compound	symmetry	case	theory	remark	(-2/-3) thermodynamic transition level above the valence band edge [eV]	(-2/-3) thermodynamic transition level below the conduction band edge [eV]
monoclinic HfO2	P21/c	interstitial Ta, net spin 1 μB at charge -2 and 0 μB at charge -3	HISS	one charge is never the lowest (negative U); this method missed its lab check	6.30	0.28